Sc3Ir2Ga3 (P-62m)
functional: r2SCAN
EFG tensor eigenvalue V_zz for Ir: 25.0 ×10²¹ V/m²
quadrupole asymmetry parameter for iridium: 0.00

Mg-Au-Ga compound Mg12Au2Ga5 (C2/m)
functional: r2SCAN
EFG tensor eigenvalue V_zz for Au: -1.67 ×10²¹ V/m²
quadrupole asymmetry parameter for gold: 0.06
Au quadrupolar coupling constant C_Q (absolute value): 22.1 MHz
highest ν_NQR(Au): 11.1 MHz

Mg2Zr3NiIr2Al (Amm2)
functional: r2SCAN
EFG tensor eigenvalue V_zz for Ir: 31.6 ×10²¹ V/m²
quadrupole asymmetry parameter for iridium: 0.43
Ir quadrupolar coupling constant C_Q (absolute value): 624 MHz
highest ν_NQR(Ir): 321 MHz

Y-Ir-Al-Sn compound Y3IrAl3Sn2 (P-62m)
functional: r2SCAN
EFG tensor eigenvalue V_zz for Ir: 0.95 ×10²¹ V/m²
quadrupole asymmetry parameter for iridium: 0.00
Ir quadrupolar coupling constant C_Q (absolute value): 18.7 MHz
highest ν_NQR(Ir): 9.34 MHz

Pu-Rh-Pd-Au compound PuRhPdAu (Pmmm)
functional: r2SCAN
EFG tensor eigenvalue V_zz for Au: -15.4 ×10²¹ V/m²
quadrupole asymmetry parameter for gold: 0.00
Au quadrupolar coupling constant C_Q (absolute value): 204 MHz
highest ν_NQR(Au): 102 MHz

mercury nickel cobalt fluoride (HgNiCoF6) (P-31c)
functional: r²SCAN+U
EFG tensor eigenvalue V_zz for Hg: -1.29 ×10²¹ V/m²
quadrupole asymmetry parameter for mercury: 0.00
Hg quadrupolar coupling constant C_Q (absolute value): 12.0 MHz
highest ν_NQR(Hg): 6.02 MHz
EFG tensor eigenvalue V_zz for Ni: 0.192 ×10²¹ V/m²

Co-Ir-Al compound CoIrAl2 (P4/mmm)
functional: r2SCAN
EFG tensor eigenvalue V_zz for Co: 0.27 ×10²¹ V/m²
Co quadrupolar coupling constant C_Q (absolute value): 2.74 MHz
highest ν_NQR(Co): 0.587 MHz
EFG tensor eigenvalue V_zz for Ir: -1.91 ×10²¹ V/m²
quadrupole asymmetry parameter for iridium: 0.00

CaCu5-type LaCo5
functional: r2SCAN
EFG tensor eigenvalue V_zz for La: 12.8 ×10²¹ V/m²
quadrupole asymmetry parameter for lanthanum: 0.14
La quadrupolar coupling constant C_Q (absolute value): 63.6 MHz
highest ν_NQR(La): 13.6 MHz

Hg2ReO5(OH) (Cm)
functional: r²SCAN+rVV10
EFG tensor eigenvalue V_zz for Hg: -54.9 ×10²¹ V/m²
quadrupole asymmetry parameter for mercury: 0.18
Hg quadrupolar coupling constant C_Q (absolute value): 514 MHz
highest ν_NQR(Hg): 258 MHz

V-Rh-Ir compound VRh6Ir2 (C2/m)
functional: r2SCAN
EFG tensor eigenvalue V_zz for Ir: 3.90 ×10²¹ V/m²
quadrupole asymmetry parameter for iridium: 0.37

Au-Sn compound Au4Sn3 (I-43d)
functional: r2SCAN
EFG tensor eigenvalue V_zz for Au: 4.67 ×10²¹ V/m²
quadrupole asymmetry parameter for gold: 0.00
Au quadrupolar coupling constant C_Q (absolute value): 61.7 MHz
highest ν_NQR(Au): 30.9 MHz

Mg-Pt-Al compound MgPtAl5 (P4/mmm)
functional: r2SCAN
EFG tensor eigenvalue V_zz for Pt: 13.8 ×10²¹ V/m²
quadrupole asymmetry parameter for platinum: 0.00